Calculated properties

## HfSn3SSe7 (P3m1), neutral Se vacancy (site 2 of 7), 36-atom cell
rev-vdW-DF2 results
remark: doubtful
net spin magnetic moment per cell: 0.160 μ_B
maximum site-projected spin moment: 0.025 μ_B

## AlIn2BAs4 (Amm2), silicon incorporated on the boron sublattice (Si_B), 1/4 substitution
PBEsol results
remark: doubtful
net spin magnetic moment per cell: 0.176 μ_B
maximum site-projected spin moment: 0.020 μ_B

## ordered Sr0.8Ca0.2S (I4/mmm), neutral sulfur vacancy (V_S) (next to 1 Ca and 5 Sr), 30-site supercell
r2SCAN results
net spin magnetic moment per cell: 0.000 μ_B
maximum site-projected spin moment: 0.000 μ_B

## HgZn3Se4 (P3m1), Ag substituting for Hg, 1 in 4
r2SCAN results
remark: doubtful: the moment doesn't fit the electron count, so bands are partly filled on this k-mesh
net spin magnetic moment per cell: 0.556 μ_B
maximum site-projected spin moment: 0.095 μ_B